Calculated properties

[HSE06] wurtzite AlN, Y dopant on an Al site adjacent to a Hf dopant on an Al site, charge 0, spin 1/2, about C1 symmetry, nucleus: Al with 4 N at 1.86 to 1.90 Å, 3.14 Å from the atom with the most spin: ²⁷Al quadrupolar coupling constant = -3.56 MHz, asymmetry parameter η = 0.41, spin density integrated over the atom's Voronoi cell = 0.005 electrons, PAW-sphere s spin population of the atom = 0.002 electrons, integrated p spin density inside the atomic PAW sphere = 0.002 electrons, d-projected spin magnetization within the atom's PAW sphere = 0.001 electrons
[PBEsol] a-InGaZnO4 with 6.9 surface OH sites per nm², band of the rock of CH3 bonded to C (mixed with the skeletal bend at Al bonded to C and three O; the 4th highest in wavenumber of 4 such; one mode per cell) at the reacting site before the step O-AlMe(OiPr)* + H2O → O-Al(OH)(OiPr)* + CH4 (earlier: AlMe2(OiPr) monomer binds at O-H and loses Me as CH4), A_cell = 1.2 nm² (remark: not checked against measurements; one small patch, and a learned potential made the glass; rough, from few k-points): IR band intensity per simulation cell (sum over both field directions parallel to the surface) = 84 km/mol
[ωB97M-V/SMD//B3LYP-D4] Si-O bond breaking by H2O, with assistance from H3PO4, in the water-solvated Si(OSiH3)(OH)2-OH cluster model of SiO2, associative attack at 1 molar etchant, with 3 more water molecules included explicitly (remark: this method missed its lab check): gas-phase electronic component of the free-energy barrier at 25 °C = -1.6 kJ mol⁻¹, continuum solvation contribution to ΔG‡ at 25 °C = 6.3 kJ mol⁻¹, ΔZPVE term in ΔG‡ (25 °C) = 14.4 kJ mol⁻¹, thermal enthalpy component of the free energy barrier at 25 °C = -3.7 kJ mol⁻¹, activation entropy term −TΔS‡ at 25 °C = 64.7 kJ mol⁻¹
[rev-vdW-DF2] hydroxylated α-cristobalite SiO2(101) (single silanols, 4.9 OH/nm²), band of the O-H stretch of OH bonded to Al (2 modes per cell) at the reacting site before the step Al-O-H* + HfCl4 → Al-O-HfCl3* + HCl (earlier: AlMe3 monomer binds at O-H and loses Me as CH4, then H2O replaces the grafted group's Me with OH, releasing CH4 (twice)), A_cell = 1.6 nm² (remark: such values missed their lab check in r2SCAN+rVV10): intensity-weighted mean harmonic frequency = 3761 cm⁻¹
[PBEsol ΔSCF on r2SCAN+rVV10 geometries] bare Mo(110), surface Mo atom (bonded to 10 Mo, and to N and Si of the adsorbate; 0.2 Å above the adsorbate-free surface's top heavy atom; one of 2 alike) beside reacted SiH2(NHtBu)2 (split into C8H21N2Si (on Mo) and H (on Mo)), coverage 0.65 per nm² (remark: its lab check passed, but had no case like this; other products may be lower): Mo 3d5/2 core-level binding energy relative to EF (calibrated against one experimental peak) = 227.83 eV, Mo 3d5/2 binding energy shift relative to the substrate peak = -0.07 eV
[PBEsol] Ru diffusion along the Cu(111)/Ti(0001) coincidence interface, 4:3 lattice match, 30° rotation, strains of -0.6% and -0.6% in Ti (remark: the same calculation in r2SCAN missed its lab check; an idealized interface; metastable, as the host can rebuild around the defect; the defect probably lies lower away from the interface): activation energy in the easiest direction minus the bulk value = -0.97 eV, lowest grain-boundary diffusion activation energy relative to bulk, including the segregation energy = -2.09 eV
[r2SCAN+rVV10] MFM capacitor at 0 V (ferroelectric: Pca21 Hf0.5Zr0.5O2 (111), both electrodes: Pt (111)), 10 cation monolayers, chemically ordered alloy, epitaxially strained fcc Pt, ideal abrupt monodomain, nonpolar reference cubic fluorite, at the interface carrying the negative polarization bound charge (remark: not checked against measurements; an electrode reconstructed): d(outermost film cations–first electrode plane) = 3.01 Å, first-layer buckling of the electrode = 0.18 Å, area-normalized Bader charge of the adjacent half-electrode = 0.43 e/nm², Bader atomic charge averaged over the film's outermost O atoms = -1.21 e, maximum height of the film's O atoms above its outermost cation plane = 1.09 Å
[transition-state theory with Eckart tunneling on r2SCAN-D4//ωB97X-D3(BJ)] SiHCl(NH2)2 + NH3 → SiH(NH2)3 + HCl (gas-phase protonolysis) (remark: the same calculation in ωB97M-V missed its lab check on rates): log10(k∞/cm³ molecule⁻¹ s⁻¹) at 100 °C = -17.5, log10(k∞/cm³ molecule⁻¹ s⁻¹) at 200 °C = -16.9, log10(k∞/cm³ molecule⁻¹ s⁻¹) at 300 °C = -16.4, log10(k∞/cm³ molecule⁻¹ s⁻¹) at 400 °C = -16.1
[r2SCAN] SiC (F-43m, #216), uniaxial strain ⊥ (110), zero transverse strain: deformation energy ΔE at 1.2% strain in tension = 2.4 meV/atom, deformation energy ΔE at 3% strain in tension = 14.6 meV/atom, deformation energy ΔE at 6% strain in tension = 55.2 meV/atom, deformation energy ΔE at 9% strain in tension = 117.0 meV/atom, deformation energy ΔE at 12% strain in tension = 195.6 meV/atom, deformation energy ΔE at 15% strain in tension = 286.9 meV/atom
[LAK ΔSCF on r2SCAN geometries] non-crystalline In–Ga–Zn oxide with [In]:[Ga]:[Zn] = 2:1:3, In atom (with a share of the trapped electrons; neighbours O at 2.16, 2.26, 2.33, 2.40 and 2.42 Å; nearest metal Zn at 2.77 Å; 3.04 Å from the defect) at interstitial H (charge -1; as a hydroxyl; nearest metals Zn at 2.2 Å, In at 2.4 Å, In at 2.6 Å, Zn at 2.7 Å and Zn at 2.8 Å) (remark: not checked against measurements; a learned potential made the glass; it may ionize in a larger cell; metals trap two of the electrons, and in HSE06 such forms are almost never as stable as charge +1; without the cell's charged background, about 0.2 eV higher per unit of positive charge): In 3d binding energy relative to the average for indium in the defect-free film = -0.96 eV
[r2SCAN on HSE06 geometries] baddeleyite-type HfO2, Cu at an interstitial site adjacent to a Ca dopant on a Hf site, charge +2, spin 1/2, about C1 symmetry, nucleus: O with 3 Hf at 2.02 to 2.11 Å, 4.91 Å from the atom with the most spin (remark: in a test radical the isotropic part was over 25% off the all-electron value): Fermi contact hyperfine coupling a_iso of ¹⁷O = -5.28 MHz, anisotropic ¹⁷O hyperfine coupling constant b (A∥ = a + 2b) = -5.36 MHz
[r2SCAN] TaN (P-6m2, #187), Ir diffusion via vacancies, substituting for N, as a complex with a vacant N site: net atomic charge of Ir from Bader analysis, lowest-energy state = -1.80 e, magnetic moment of Ir in the lowest-energy state = 0 μ_B, relaxation volume in the lowest-energy state = 17.6 Å³, shortest Ir-N distance in the lowest-energy state = 2.28 Å, shortest Ir-Ta distance in the lowest-energy state = 2.30 Å
[PBE0-D3(BJ)/SMD//B3LYP-D4] attack of two HF molecules in water that cleaves the Si–N bond of Si(CH3)(OH)2-NHSiH3 (a molecular model of SiCN), microsolvated by 3 additional H2O, c(preassociated etchant) = 1 mol/L, associative path (remark: this method missed its lab check): ΔG(separated reactants → reactant complex) at 25 °C = 14.5 kJ mol⁻¹, G_rel of the 1st TS (forming Si–F bond, 25 °C, zero at separated reactants) = 43.0 kJ mol⁻¹, Gibbs free energy of the intermediate (adduct) relative to the separated reactants at 25 °C = 4.9 kJ mol⁻¹, ΔG‡(TS2) with respect to the separated reactants for Si–N bond scission at 25 °C = 10.1 kJ mol⁻¹, ΔG of the product complex vs. separated reactants (25 °C) = -44.3 kJ mol⁻¹
[r2SCAN molecular dynamics] 1L MoS2 + 8.6 O nm⁻², recoil ejection of SO from the surface, single 3.075 eV recoil event, entire SO fragment knocked perpendicularly away from the surface, initially held by 2 S–O bonds with its S atom 3.25 Å lower than the highest atom, lateral cell area 1.40 nm², 0 K (remark: may be off, as the trajectory didn't conserve energy well): ΔPE at 15.52 fs = 0.53 eV, ΔPE at 33.97 fs = 0.86 eV, ΔPE at 53.7 fs = 0.99 eV, ΔPE at 74.37 fs = 0.99 eV, ΔPE at 95.37 fs = 1.11 eV, ΔPE at 119.37 fs = 1.32 eV
[r2SCAN+rVV10] wurtzite ZnO(0001) thin-film capacitor with its top and bottom Mo(110) electrodes shorted together, 8 cation planes thick, bcc Mo strained to fit the film, single domain, planes counted from the interface that the polarization points away from (remark: not checked against measurements; an interface reacted): LDOS at EF (cation plane 1) = 0.048 per eV per cation, LDOS at EF (cation plane 2) = 0.012 per eV per cation, LDOS at EF (cation plane 3) = 0.015 per eV per cation, LDOS at EF (cation plane 4) = 0.015 per eV per cation, LDOS at EF (cation plane 5) = 0.013 per eV per cation, LDOS at EF (cation plane 6) = 0.0090 per eV per cation
[PBE0-D3(BJ) on r2SCAN+rVV10 geometries] amorphous CaMgSi2O6, reaction Ca-O + NH3 → Ca-NH2 + H-O of one molecule with one Ca-O bond, at one 2.41 Å bond picked as typical, with the attacked Ca bonded to 7 O, and the leaving O to 1 Si and 3 Ca at angles of 98°, 101° and 161° to the bond (remark: a learned potential made the glass): calculated Eg (Γ point, unreacted cell without the molecule) = 6.69 eV, calculated Eg(Γ) of the cell in the reactant complex = 6.66 eV
[HSE06 on r2SCAN geometries] GaSb (F-43m), in compression along [100], other stresses relaxed (remark: on a coarse k-mesh that may miss the band edges): band-gap energy at the highest point of the r2SCAN stress–strain curve = 0.00 eV
[rev-vdW-DF2] TS for inward diffusion of H at Ru(10-11), H coverage 15.1 nm⁻² (10 per cell), least strongly bound atom between its lowest-energy surface and subsurface (depth ≤ 2.15 Å) sites, others stay on the surface (remark: the saddle leads to a state with another adatom moved): smaller of the two hydrogen normal-mode frequencies transverse to the reaction path with the host immobilized = 1655 cm⁻¹, frozen-host vibration frequency of the hydrogen atom for the harder of its two modes transverse to the path = 2101 cm⁻¹
[DD-r2SCAN] monoclinic ZrO2, N at an interstitial site, N↑ − N↓ equivalent to 1 μB at q = +4 and 0 μB at q = +3, higher-lying local minimum at q = +3 (remark: one charge is never the lowest (negative U)): charge-state transition level (3+/4+) referenced to the VBM = 1.17 eV, charge-state transition level (3+/4+) under the CBM = 4.84 eV
[r2SCAN+rVV10] OH- and H-passivated Ge(100)-2×1 (one of each per dimer, OH lining one side of the row and H the other), C atom (in C4H10AlO; bonded to 3 H and Al) of the adsorbed product of the step O-H* + AlMe2(OiPr) → O-AlMe(OiPr)* + CH4, adsorbate coverage of 0.78 per nm² (remark: the product may have lower forms): C-H bond distance = 1.09 Å, C-Al bond distance = 1.95 Å, vertical position with respect to the top non-H surface atom prior to adsorption = 2.6 Å
[PBEsol ΔSCF on HSE06 geometries] nitrided SiO2 on 4H-SiC(11-20), N atom (bonded to 1 H at 1.03 Å and 3 Si at 1.83 to 1.90 Å; bonded to the added H; 0.8 Å into the 4H-SiC from the interface) at interstitial H (charge +1; at the interface) in a stack (remark: atoms' shifts narrowly missed their lab check; one small model of the interface): N 1s XPS peak position in binding energy (4H-SiC VBM at zero, calibrated to one measured peak) = 399.44 eV
[r2SCAN] Rh (Fm-3m, #225), substitutional-interstitial Cl-O pair (Cl on the Rh site), 108-site supercell, pair distance 2.30 Å, no shared host neighbors, O coordinated to 3 Rh: relaxation volume difference ΔΩ_rel (pair minus sum of isolated defects) = -1.4 Å³, maximum host-atom displacement = 0.23 Å, Bader charge on Cl = -0.32 e, closest Cl-Rh contact = 2.28 Å, Cl off-site displacement = 0.68 Å, Bader charge on O = -0.81 e
[LC-ωPBE-D3(BJ)/SMD//B3LYP-D4] aqueous oxidation of the Ge-Ge bond of Ge(OGeH3)(GeH3)2-GeH3 (a cluster model of germanium under its native oxide) by HO2⁻, extra explicit H2O: 3, etchant: 1 mol/L, reaction type: multistep oxidation (remark: this method missed its lab check; ωB97M-V's barriers for Ge and SiGe are far above those from measured etch rates): largest free energy barrier at 25 °C measured from the reactants or any preceding minimum = 106.2 kJ mol⁻¹, common logarithm of the transition-state theory (TST) rate per bond per second in 1 molar etchant at 25 °C = -5.8
[r2SCAN+rVV10] a free-standing (011) film of 8 cation layers cut from monoclinic (P21/c) Hf0.5Zr0.5O2, Hf and Zr in alternate planes, with 3 HF taken up on each face per 38 Å² cell (remark: not checked against measurements; sensitive to the arrangement of H): average cation–OH bond length for OH coordinated to 3 cations on the higher-vacuum-level face = 2.27 Å, mean q_Bader of OH bound to 3 cations (face with higher E_vac) = -0.68 e, average bond length d of H2O with 1 cation neighbor on the higher-vacuum-level side = 2.31 Å, mean Bader charge on H2O coordinated to 1 cation on the higher-vacuum-level side = 0.05 e
[ωB97M-V/SMD//B3LYP-D4] the aqueous cleavage of the Si-C bond of SiH-CH2 at a corner of the cage Si4(CH2)6, whose other corners bear H (a cluster model of SiC) by water, 3 further explicit waters, in pure water, associative path (remark: this method missed its lab check; the change with temperature is unreliable): largest free energy barrier at 80 °C measured from the reactants or any preceding minimum = 226.5 kJ mol⁻¹, log10 k (Eyring, per bond, k in s⁻¹, 80 °C, pure water) = -20.6, largest free energy barrier at 160 °C measured from the reactants or any preceding minimum = 238.7 kJ mol⁻¹, log10 k (Eyring, per bond, k in s⁻¹, 160 °C, pure water) = -15.8
[r2SCAN] polar orthorhombic HfO2 (space group Pca2_1) with 3.12% of the cations replaced by Ba and 3.12% by W, zero stress, single Hf30BaWO64 SQS, single domain, axis 1 ∥ long axis, axis 3 ∥ P (fluorite reference) (remark: not checked against measurements): elastic constant C44 = 90 GPa, elastic constant C55 = 78 GPa, elastic constant C66 = 120 GPa
[PBE0-D3(BJ)/SMD//B3LYP-D4 with no outer waters] aqueous conversion of [Te(C2HO4)(OH)3] (seesaw, singlet, ligand bound by 1 carboxyl O, protonated at carboxyl O) to [Te(C2O4)(OH)2(H2O)] (square pyramidal, singlet, ligand bound by 2 carboxyl O), balanced by liquid water; ligand, in any protonation state: oxalate (remark: not checked against measurements): change in standard Gibbs free energy at 25 °C = 8.2 kJ mol⁻¹
[binary-encounter-Bethe (BEB) theory on G0W0 levels//ωB97X-D3(BJ)] gaseous S(OMe)2, name: dimethoxosulfur (remark: this method missed its lab check): total electron-impact ionization cross section at the peak = 13.0 Å²
[r2SCAN with a full core hole] amorphous In-Ga oxide (In:Ga = 3:1), O atom (neighbours In at 2.12 Å (which has 5 O), In at 2.22 Å (6 O), In at 2.26 Å (6 O), In at 2.26 Å (6 O); 2.33 Å from the defect) at an O vacancy (charge +2; the missing O was bonded to 2 In and 1 Ga; nearest metals Ga at 2.3 Å, In at 2.5 Å, In at 2.5 Å, Ga at 2.6 Å and In at 2.9 Å), 1 eV broadening, energy scale calibrated to ZnO's measured peak (remark: not checked against measurements; a learned potential made the glass): oxygen K-edge photoabsorption cross section at peak 1 of 2 = 1.21 Mb, maximum cross-section σ_max of O K-edge absorption peak 2 of 2 = 0.77 Mb
[PBEsol] β-Si3N4(0001) functionalized with NH2 at 6.0/nm² and NH at 6.0/nm², band of the rock of NH2 bonded to Si (5 modes per cell) at the reacting site before the step N-H* + Hf(NMe2)4 → N-Hf(NMe2)3* + HNMe2, A_cell = 1.5 nm² (remark: not checked against measurements): per-cell infrared absorption intensity for light polarized normal to the surface = 3.8 km/mol
[ωB97M-V/SMD//B3LYP-D4] TS1 of aqueous Si-N scission by H2PO4⁻ (silicon nitride modeled as the cluster Si(NHSiH3)F2-NHSiH3), 3 further explicit waters, etchant at 1 mol/L, associative path; at this point: Si-O forms: Wiberg bond order between the central Si and the leaving N = 0.73, intrinsic atomic orbital (IAO) charge on the Si center = 1.92 e, intrinsic atomic orbital (IAO) charge of the departing nitrogen = -1.18 e, Wiberg bond index of the forming Si–O bond = 0.16
[DD-r2SCAN] alpha-Al2O3, Ag dopant on an Al site, M_tot = 1 μ_B at q = +1, M_tot = 2 μ_B at q = 0 (remark: such values missed their lab check): spectral width of the emission at T = 0 K (e⁻ capture, initial q = +1) = 0.75 eV, spectral width of the emission at T = 0 K (h⁺ capture, initial q = 0) = 0.62 eV